1. reaction Ru(acac)2(CO)2* + H* → Ru(acac)(CO)2* + Hacac* on Ru(0001), Hacac: acetylacetone (enol), acac: acetylacetonate: RPBE//rev-vdW-DF2 (remark: a lower path, on which other bonds change too, may exist; only an estimate, as no saddle converged) barrier height from the separately adsorbed reactants 0.88 eV
2. isolated neutral Ag–La atom pair, ΔE = E$_{pair}$ − ΣE_atom, lowest electronic state identified: scalar-relativistic Hartree-Fock (remark: not checked against measurements) interatomic potential at 1.4 Å 49.71 eV, interatomic potential at 1.5 Å 33.41 eV, interatomic potential at 1.6 Å 22.71 eV, interatomic potential at 1.8 Å 10.94 eV, interatomic potential at 2 Å 5.609 eV, interatomic potential at 2.2 Å 2.920 eV
3. reaction Al(CH3CH(CH2)CH3)2(EtCp)* → Al(CH3CH(CH2)CH3)2* + (EtCp)* on Al/Co-terminated CoAl(110): rev-vdW-DF2 (remark: this method missed its lab check) E$_{TS}$ − E(gas-phase reactant) -2.54 eV
4. gas-phase dissociation GaEt2Cl → GaEtCl + C2H5: B2GP-PLYP-D3(BJ)//ωB97X-D3(BJ) (remark: not checked against measurements) energy required to break the bond at T = 0 K 2.91 eV
5. cubic W (#229), freestanding 0.67 nm thick membrane with (110) surface orientation, made, slab of 3 atomic layers, ordered Cl adlayer (7 atoms/nm²) on the top surface, 300 K, transport along [001]: r²SCAN (remark: not checked against measurements; the adsorbed atoms are so close that they probably repel and overlap) ballistic conductance per unit width for a Fermi level shift of -0.2 eV 7.84 G₀/nm, ballistic conductance per unit width for a Fermi level shift of -0.1 eV 7.87 G₀/nm, ballistic conductance per unit width for a Fermi level shift of +0.1 eV 8.21 G₀/nm, ballistic conductance per unit width for a Fermi level shift of +0.2 eV 7.90 G₀/nm
6. a-InGaZnO$_{4}$ (cooling rate 270 K/ps), O atom (bonded to 1 In, 1 Ga and 2 Zn; 3.71 Å from the defect) at interstitial H (charge -1; as a hydroxyl; nearest metals Zn at 2.6 Å, In at 2.6 Å, In at 2.7 Å, Ga at 3.0 Å and In at 3.4 Å): r²SCAN (remark: such values missed their lab check; a learned potential made the glass; metals trap two of the electrons, and in HSE06 such forms are almost never as stable as charge +1; the sign means little, as η is near 1) ¹⁷O C_Q -3.52 MHz, η$_{Q}$ 0.98
7. hydrogen-terminated silicon (111) with one Si-H bond per top-layer atom, etch step (*Si)GeH3 + HF(g) + H2O(g) → *SiH + GeH3F(g) + H2O(g) (HF breaking the last Ge-Si back bond, with H2O as the proton's relay), 1.15 nm² supercell: r2SCAN+rVV10 (remark: this method missed its lab check on barriers; the saddle covers only part of the step) energy barrier from the adsorbed reactants to the transition state 1.92 eV, barrier height relative to the separated reactants 1.18 eV, E(TS) − E(adsorbed products) 1.67 eV
8. pristine NiAl(110), C atom (bonded to 3 F, and to Al of the surface) of intact adsorbed CF3, surface concentration Γ = 1.08 nm⁻²: r2SCAN+rVV10 (remark: at best metastable, as a reacted form is lower) min. C-F bond distance 1.36 Å, largest bond length d(C–F) 1.37 Å, distance from adsorbate C to the bonded surface Al atom 2.08 Å, height above the topmost non-hydrogen atom of the adsorbate-free surface 2.3 Å
9. decomposition AlFI* → AlF* + I* over Al-terminated γ-TiAl(110): optB88-vdW//rev-vdW-DF2 (remark: the same calculation in rev-vdW-DF2 missed its lab check) intrinsic activation energy of the surface step, from the adsorbed reactant 0.30 eV
10. the gas-phase dissociative ionization e⁻ + BI → B + I⁺ + 2 e⁻: ωB97M-V//ωB97X-D3(BJ) (remark: not checked against measurements) minimum energy thermochemically required for the reaction at 0 K 13.68 eV
11. Nb2AlC MAX phase (P63/mmc), (11-20) top surface, current in that plane and perpendicular to [1-100], single crystal with fully diffuse surfaces: r2SCAN + a Boltzmann size-effect model (remark: not checked against measurements; its bulk resistivity comes from a calculation that missed its lab check) ρ(295 K) of a square wire, w = h = 5 nm 154 μΩ·cm, ρ(295 K) of a square wire, w = h = 10 nm 107 μΩ·cm, ρ(295 K) of a square wire, w = h = 20 nm 82.4 μΩ·cm
12. the reaction CHCHO* → CHCO* + H* on Rh(211): harmonic transition-state theory on RPBE//rev-vdW-DF2 log10 k$_{f}$(200 °C) in s⁻¹ 2.4, log10 k$_{f}$(300 °C) in s⁻¹ 4.3, log10 k$_{f}$(400 °C) in s⁻¹ 5.6, log10 of the reverse rate constant in s⁻¹ at 300 °C, per site at unit coverages 0.5
13. Pd2Si (P-62m), F migration by the interstitial mechanism, in the fastest direction, along [001]: PBEsol + harmonic transition-state theory on rescaled r2SCAN geometries and vibrations (remark: not checked against measurements) log₁₀ D (D in m²/s) at 100 °C -23.7, log₁₀ D (D in m²/s) at 400 °C -16.0, log₁₀ D (D in m²/s) at 800 °C -12.4, diffusion activation energy Q (from the slope of the Arrhenius plot at 400 °C) 1.29 eV, log₁₀[D₀/(m² s⁻¹)] at 400 °C -6.3
14. H adsorbed on clean TiN(100), coverage 5.6 nm⁻², surface unit cell of 0.71 nm²: r2SCAN+rVV10 (remark: a rebuilt layer, which a real surface needn't reach; from a provisional projection) average N-Ti back-bond ICOHP before surface modification (bonds that stay intact, surface N that receives 2 added H) -3.41 eV, ICOHP_avg,after of retained N–Ti back bonds for surface N coordinated by 2 added H -3.10 eV
15. amorphous Al$_{2}$O$_{3}$ with 7.2×10¹⁴ OH/cm², SnCl4 adsorbed, 1.11 nm² surface unit cell: transition-state theory on optB88-vdW//r2SCAN+rVV10 (remark: not checked against measurements; one patch of a glass that a learned potential made; the slab has a lower form) Arrhenius activation energy for molecular desorption (250 °C) 1.38 eV, log10(k$_{des}$/s⁻¹) for molecular desorption at 150 °C 1.3, log10(k$_{des}$/s⁻¹) for molecular desorption at 250 °C 4.4, log10(k$_{des}$/s⁻¹) for molecular desorption at 350 °C 6.6, log10(k$_{des}$/s⁻¹) for molecular desorption at 450 °C 8.1
16. isolated neutral Ti–Pb atom pair, lowest electronic state found, unrestricted calculation: scalar-relativistic r2SCAN ⟨S²⟩ at 2.2 Å 6.16, ⟨S²⟩ at 2.4 Å 6.06